Calculated properties

Within ωB97M-V/C-PCM//B3LYP-D4, aqueous Si-Ge scission with HF as the etching species (Si(GeH₃)F₂-GeH₃ cluster for SiGe) (associative pathway, 3 additional explicit waters, etchant concentration 1 mol/L) (remark: this method missed its lab check) is found to have a Gibbs energy of the product complex relative to the separated reactants (25 °C) of -76.3 kJ/mol. the cleavage of the Si–Si bond in the Si cluster model Si(SiH₃)(OH)₂-SiH₃ by aqueous OH⁻ (no further explicit waters, etchant at 1 mol/L, associative path) was studied in ωB97M-V/SMD//B3LYP-D4 (remark: this method missed its lab check; with so few waters the separated reactants lie too high, so the etchant seems too reactive), where its Gibbs energy of the product complex relative to the separated reactants (25 °C) equals -157.7 kJ/mol. Within ωB97M-V/C-PCM//B3LYP-D4, the aqueous cleavage of the Si-Si bond of SiF-Si across the dimer of a nine-atom cage cut from Si(100) and capped with H (a cluster model of silicon) by water (in neat water with 3 additional explicit waters, associative route) (remark: this method missed its lab check) is found to have a Gibbs energy of the product complex relative to the separated reactants (25 °C) of -77.3 kJ/mol. Within r²SCAN-D4/SMD//B3LYP-D4, the aqueous cleavage of the Si-B bond of SiF3-BH3⁻ (a cluster model of boron-doped silicon) by F⁻ (3 further explicit waters, etchant at 1 mol/L, associative path) (remark: this method missed its lab check; continuum solvation is poor at so high a charge) is found to have a Gibbs energy of the product complex relative to the separated reactants (25 °C) of -73.2 kJ/mol. the aqueous cleavage of the Ge-Si bond of Ge(SiH3)(OH)2-SiH3 (a cluster model of SiGe) by OH⁻ (1 further explicit water, etchant at 1 mol/L, associative path) was studied in r²SCAN-D4/SMD//B3LYP-D4 (remark: this method missed its lab check; with so few waters the separated reactants lie too high, so the etchant seems too reactive), where its Gibbs energy of the product complex relative to the separated reactants (25 °C) equals -36.2 kJ/mol. aqueous Ge–N bond cleavage by HF and H₃O⁺ in the GeF₃-NHGe(OH)₃ cluster model of an oxidized germanium nitride surface (with 3 extra water molecules treated explicitly, 1 mol L⁻¹ preassembled etchant, via an associative pathway) was studied in PBE0-D3(BJ)/SMD//B3LYP-D4 (remark: this method missed its lab check), where its Gibbs energy of the product complex relative to the separated reactants (25 °C) equals -60.9 kJ/mol. the cleavage of the Si-N bond in Si(NHSiH₃)(NH₂)₂-NHSiH₃ (Si3N4 cluster model) by aqueous F⁻ in the presence of NH₄⁺ (with 3 extra water molecules treated explicitly, 1 mol L⁻¹ preassembled etchant, via an associative pathway) was studied in r²SCAN-D4/SMD//B3LYP-D4 (remark: this method missed its lab check), where its Gibbs energy of the product complex relative to the separated reactants (25 °C) equals -45.2 kJ/mol. the reaction of F⁻ with SiF₂-NH in ring SiF₂NH(SiH₂NH) in water, cleaving the Si-N bond (cluster model of silicon nitride) (associative pathway, 3 additional explicit waters, etchant concentration 1 mol/L) was studied in ωB97M-V/C-PCM//B3LYP-D4 (remark: this method missed its lab check), where its Gibbs energy of the product complex relative to the separated reactants (25 °C) equals -122.1 kJ/mol. the aqueous cleavage of the Si-O bond of SiH(SiH3)2-OH (a cluster model of silicon) by F⁻ (associative pathway, 3 additional explicit waters, etchant concentration 1 mol/L) was studied in DLPNO-CCSD(T)/CBS//B3LYP-D4 plus ωB97M-V/SMD solvation (remark: this method missed its lab check), where its Gibbs energy of the product complex relative to the separated reactants (25 °C) equals 95.1 kJ/mol. HF₂⁻ attack on a Si(OH)₃-Ge(GeH₃)₃ cluster representing SiGe with Si–Ge bond rupture in aqueous medium (associative pathway, 3 additional explicit waters, etchant concentration 1 mol/L) was studied in ωB97M-V/SMD//B3LYP-D4 (remark: this method missed its lab check), where its Gibbs energy of the product complex relative to the separated reactants (25 °C) equals -87.1 kJ/mol. HF₂⁻ attack on a MoO₂(OH)-OMoO₂OH cluster representing MoO₃ with Mo–O bond rupture in aqueous medium (6 additional explicit water molecules, 1 M etchant, pathway in which the metal first binds the incoming group) was studied in ωB97M-V/SMD//B3LYP-D4 (remark: this method missed its lab check; includes the metal's uptake of water; the metal may hold too few waters; forms with a further bridge, which can be much lower, were left out), where its Gibbs energy of the product complex relative to the separated reactants (25 °C) equals -42.1 kJ/mol. Si-Si bond cleavage in Si(OH)₃-SiH(SiH₃)₂ (a cluster model of silicon) by F⁻ in aqueous solution (associative pathway, 3 additional explicit waters, etchant concentration 1 mol/L) was studied in ωB97M-V/SMD//B3LYP-D4 (remark: this method missed its lab check), where its Gibbs energy of the product complex relative to the separated reactants (25 °C) equals -73.9 kJ/mol. Within ωB97M-V/C-PCM//B3LYP-D4, the aqueous cleavage of the Si-O bond of Si(OH)3-OAs(OH)2 (a cluster model of arsenic-doped oxide) by HF with HCl (with 3 extra water molecules treated explicitly, 1 mol L⁻¹ preassembled etchant, via an associative pathway) (remark: this method missed its lab check) is found to have a Gibbs energy of the product complex relative to the separated reactants (25 °C) of -7.2 kJ/mol. Within ωB97M-V/C-PCM//B3LYP-D4, the aqueous cleavage of the Si-N bond of SiH(OH)2-NHSiH3 (a cluster model of silicon nitride) by HO2⁻ (keeping its O-O bond) (3 further explicit waters, etchant at 1 mol/L, associative path) (remark: this method missed its lab check) is found to have a Gibbs energy of the product complex relative to the separated reactants (25 °C) of -30.8 kJ/mol. HF₂⁻ attack on a Sc(OH)F(H₂O)-NHSc(OH)₂(H₂O) cluster representing ScN with Sc–N bond rupture in aqueous medium (3 additional explicit water molecules, 1 M etchant, pathway in which the metal first binds the incoming group) was studied in PBE0-D3(BJ)/SMD//B3LYP-D4 (remark: this method missed its lab check; includes the metal's uptake of water; the metal may hold too few waters; forms with a further bridge, which can be much lower, were left out), where its Gibbs energy of the product complex relative to the separated reactants (25 °C) equals -181.8 kJ/mol. the cleavage of the Si–Si bond in the Si cluster model SiH₂(OH)-SiH₃ by aqueous NH₂O⁻ (associative pathway, 3 additional explicit waters, etchant concentration 1 mol/L) was studied in r²SCAN-D4/SMD//B3LYP-D4 (remark: this method missed its lab check), where its Gibbs energy of the product complex relative to the separated reactants (25 °C) equals -100.4 kJ/mol.